{"formula": "rock-salt indium(II) telluride", "xc": "r2SCAN+D4", "remark": "the same as without the splitting, since it is a metal in r²SCAN+D4", "highest Γ-point phonon frequency including LO-TO splitting [cm-1]": 86.1}
{"formula": "strontium bismuth niobium oxide", "sg": "#36", "xc": "r²SCAN", "highest Γ-point phonon frequency including LO-TO splitting [cm-1]": 885}
{"formula": "lithium trivanadate", "sg": "#11", "xc": "r2SCAN+D4", "highest Γ-point phonon frequency including LO-TO splitting [cm-1]": 1069}
{"formula": "rock-salt rubidium bromide", "xc": "B3LYP", "highest Γ-point phonon frequency including LO-TO splitting [cm-1]": 116, "LO phonon frequency at Γ [cm-1]": 116, "measured": "zone-centre LO phonon 129 cm⁻¹"}
{"formula": "calcite-type FeBO3", "sg": "R-3c", "xc": "PBEsol", "highest Γ-point phonon frequency including LO-TO splitting [cm-1]": 1258}
{"formula": "antimony selenide iodide", "sg": "#62", "xc": "PBEsol, harmonic, on the crystal relaxed again in that", "highest Γ-point phonon frequency including LO-TO splitting [cm-1]": 211}
{"formula": "zinc-blende indium monophosphide", "xc": "PBEsol, harmonic, on the crystal relaxed again in that", "highest Γ-point phonon frequency including LO-TO splitting [cm-1]": 331, "TO(Γ) frequency [cm-1]": 296, "measured": "zone-centre LO phonon 345 cm⁻¹ (bulk reference value), zone-centre TO phonon 9.11 THz, or 304 cm⁻¹ (cubic)"}
{"formula": "rock-salt PbTe", "sg": "Fm-3m", "xc": "revPBE", "highest Γ-point phonon frequency including LO-TO splitting [cm-1]": 105, "LO phonon frequency at Γ [cm-1]": 105, "measured": "zone-centre LO phonon 114 cm⁻¹ (NaCl type, 300 K)"}
{"formula": "AlN", "sg": "F-43m", "xc": "BLYP", "highest Γ-point phonon frequency including LO-TO splitting [cm-1]": 866, "LO phonon frequency at Γ [cm-1]": 866, "measured": "zone-centre LO phonon 902 cm⁻¹ (zincblende)"}
{"formula": "rock-salt sodium bromide", "xc": "LDA", "highest Γ-point phonon frequency including LO-TO splitting [cm-1]": 215, "LO phonon frequency at Γ [cm-1]": 215, "measured": "zone-centre LO phonon 209 cm⁻¹ (infrared reflectivity oscillator fit)"}
{"formula": "cubic strontium difluoride", "sg": "#225", "xc": "BLYP", "highest Γ-point phonon frequency including LO-TO splitting [cm-1]": 361, "LO phonon frequency at Γ [cm-1]": 361, "measured": "zone-centre LO phonon 366 cm⁻¹ (fluorite)"}
{"formula": "Li2ZrF6", "sg": "P-31m", "xc": "PBE0", "highest Γ-point phonon frequency including LO-TO splitting [cm-1]": 628}
{"formula": "zero-dimensional perovskite tetracesium lead hexabromide", "sg": "#167", "xc": "r2SCAN+D4", "highest Γ-point phonon frequency including LO-TO splitting [cm-1]": 128}
{"formula": "hcp elemental magnesium", "sg": "#194", "xc": "MS2", "remark": "the same as without the splitting, since it has no polar mode", "highest Γ-point phonon frequency including LO-TO splitting [cm-1]": 238}
{"formula": "delafossite LaCuO₂", "xc": "HSE06", "highest Γ-point phonon frequency including LO-TO splitting [cm-1]": 698}
{"formula": "2H-tungsten(IV) selenide", "xc": "HSE06", "highest Γ-point phonon frequency including LO-TO splitting [cm-1]": 319}